## GaN, B_Ga–Gaᵢ, charge 0, spin 1/2, about Cs symmetry, nucleus: Ga with 3 N at 1.93 to 1.95 Å and 1 B at 2.02 Å, 2.74 Å from the atom with the most spin
hybrid DFT (HSE06) results
⁶⁹Ga quadrupole coupling constant: 11.3 MHz
asymmetry parameter of the electric-field-gradient (EFG) tensor: 0.86
net unpaired spin inside the atomic Voronoi polyhedron: 0.135 electrons
net s-electron spin within the atom's projector augmented-wave sphere: 0.047 electrons
PAW-sphere p spin population of the atom: 0.096 electrons
atomic d spin population ρ_d (PAW sphere): 0.010 electrons

## anatase (TiO₂), Cr_Ti, net spin moment: 2 μB for charge 0, 3 μB for charge -1
HISS results
remark: such values missed their lab check
reorganization energy in charge state 0, from the optimized geometry of charge state -1: 1.13 eV
Huang–Rhys factor on the q = 0 potential energy surface, starting from the q = -1 structure: 19
effective phonon energy ħΩ in charge state 0, along the 0/-1 configuration coordinate: 55 meV
reorganization energy in charge state -1, from the optimized geometry of charge state 0: 1.28 eV
Huang–Rhys factor on the q = -1 potential energy surface, starting from the q = 0 structure: 22
effective phonon energy ħΩ in charge state -1, along the 0/-1 configuration coordinate: 52 meV

## NH₃ adsorbed on Ru/Si-terminated CsCl-type RuSi(110) precovered with 6.2 N per nm², periodic surface cell of 0.97 square nanometres
optB88-vdW//rev-vdW-DF2 results
remark: the same calculation in rev-vdW-DF2 missed its lab check on clean surfaces; the surface itself rearranges
adsorption energy E_ads (negative = bound): -1.37 eV
shift in adsorption energy vs. the clean surface (positive if weaker): -0.41 eV

## monoclinic HfO2 (space group P21/c), B on Hf's site, charge +3, B relaxed off the site, like an interstitial beside a vacancy
DFT (r2SCAN) results
minimum boron–oxygen separation within the combined coordination environment of B and its starting site: 1.38 Å
radial force constant for the shortest B–O contact (counting O atoms neighbouring B or its unrelaxed site): 21.2 eV/Å²
d(B–O) for the 2nd closest O neighboring B or its starting site: 1.41 Å
B–O bond-stretching force constant k (2nd closest O among the neighbours of B and of its original site): 18.0 eV/Å²
B–O distance for the 3rd nearest O atom among the neighbors of B and of its initial site: 1.43 Å
k_stretch(B–O) for the 3rd closest O to B among those adjacent to it or to its initial site: 13.9 eV/Å²

## product complex of the gas-phase ligand exchange Ru(acac)2(CO)2 + AlH3 → RuH(acac)(CO)2 + AlH2(acac), singlet; acac: acetylacetonate
ωB97X-D3(BJ) results
Al-O internuclear distance for the bond formed in going from reactants to products: 1.83 Å
Mayer bond order of the Al–O bond formed in the reaction: 1.41

## cubic Y₂O₃ (space group Ia3̄), Hᵢ–Oᵢ, defect charge -1, C1 point symmetry
PBEsol at r²SCAN's lattice results
d(H···O) from the defect H to the closest acceptor it faces: 1.41 Å
oxygen–hydrogen bond distance in the defect center: 1.042 Å

## neutral complex [NiI₂(H₂O)₄] in water, octahedral, spin multiplicity 3
B3LYP-D4/C-PCM with no outer waters results
Ni–I bond distance: 2.783 Å
d(Ni–OH2): 2.108 Å

## pristine β-Si₃N₄(0001), C atom (in C6H14NSi; bonded to 3 H and C; one of 2 alike) of reacted SiH3(NiPr2) (split into C6H14NSi (on N and Si), H (on Si) and 2 × H (on N)), surface concentration Γ = 0.67 nm⁻²
r²SCAN on r²SCAN+rVV10 geometries results
remark: the surface is metastable, as it has a lower form; other products may be lower
ground-state partial charge on C from Bader analysis: -0.03 e
QTAIM charge of C in the presence of the core hole, including the hole's charge: -1.09 e
number of electrons gained by the adsorbate on core-hole formation from Bader analysis, which overestimates the charge transfer: 0.17
initial-state C 1s CLS range over like atoms (max − min): 0.13 eV

## Si-Cl bond cleavage in Si(SiH₃)₃-Cl (cluster model of halogen-etched Si) by aqueous OH⁻, extra explicit H2O: 2, etchant: 1 mol/L, pathway: direct, no adduct
PBE0-D3(BJ)/SMD//B3LYP-D4 results
remark: this method missed its lab check
reactant-complex free energy at 25 °C, referenced to the free reactants: 34.8 kJ mol⁻¹
Gibbs free energy of the product complex relative to the separated reactants at 25 °C: -79.6 kJ mol⁻¹

## the aqueous oxidation of the Si-H bond of Si(SiH3)(OH)2-H (a cluster model of silicon) by H2O2 with NH3, 3 further explicit waters, etchant at 1 mol/L, its parts already together, multistep oxidation
LC-ωPBE-D3(BJ)/SMD//B3LYP-D4 results
remark: this method missed its lab check
ΔG‡(25 °C, largest rise from reactants or any earlier minimum): 96.7 kJ mol⁻¹
base-10 logarithm of the per-bond Eyring rate in s⁻¹ at 25 °C and a pre-associated etchant concentration of 1 mol L⁻¹: -4.1

## near-interface hydrogen interstitial in SiO₂/Si(001) model 2, interface 1, 1.3 Å on the Si side, 2 Si coordination for charge +1, 1 Si coordination for charge -1, E_F = E_V of Si, μ referenced to H₂ molecules
DFT (r2SCAN) results
remark: one site in one model; not checked against measurements
defect formation energy in charge state +1: 0.46 eV
defect formation energy in charge state 0: 0.75 eV
defect formation energy in charge state -1: 1.38 eV

## an extra Zn atom in amorphous La2O3, charge +1, Fermi level at mid-gap, mean over cells' lowest sites
r²SCAN+rVV10 on r²SCAN geometries results
remark: not checked against measurements; a learned potential made the glass; charge or spin leaves the guest in some cells; the glass settled further in some cells
E_sol (ref. bulk Zn): 0.40 eV
solution energy relative to a free Zn atom: -1.29 eV

## cubic Al₄Sb₃As (space group P4̄3m), Ptᵢ, ordered alloy, at the chemical-potential limit that minimizes the defect formation energy, μ_Pt = -1.91 eV referenced to the element
r²SCAN+rVV10 with HSE06 band edges results
remark: a lower state may be missing; not checked against measurements
formation energy (charge +1, Fermi level at VBM): 2.44 eV
formation energy (charge 0, Fermi level at VBM): 2.63 eV
formation energy (charge -1, Fermi level at VBM): 4.10 eV
formation energy (charge -2, Fermi level at VBM): 5.52 eV
formation energy (E_F = E_g/2): 2.63 eV

## HfSiO4 (space group I41/amd), Fe on Hf's site, charge +1, spin 7/2, about C1 symmetry
r²SCAN on HSE06 geometries results
sum of Fe atomic spin populations: 4.24 electrons
sum of Hf atomic spin populations: -0.01 electrons
sum of O atomic spin populations: 2.77 electrons
sum of Si atomic spin populations: 0.01 electrons

## rearranged form of amorphous SiO2 with OH, then modified (added HF: 2.8 per nm²), recoil ejection of SiF2 from the surface, kick along the outward normal to the group SiF2 as a whole, which has 2 Si-O bonds to the surface and whose Si lies 3.09 Å below the highest atom, 1.45 nm² cell at 0 K
PBEsol on r²SCAN geometries results
remark: not checked against measurements; a learned potential made the glass
E_removal (neutral SiF₂ to infinite separation, unrelaxed): 10.28 eV

## (110) surface of CuCl, reaction Cu* + Cl* + 2 CNCH3(g) → Cu vacancy + CuCl(CNCH3)2(g) at a top Cu atom (originally bonded to 3 Cl), in-plane supercell area: 1.60 nm2
rev-vdW-DF2//r²SCAN+rVV10 results
remark: not checked against measurements; the whole slab distorted, so it may not be the real surface
overall reaction energy per atom removed: -0.54 eV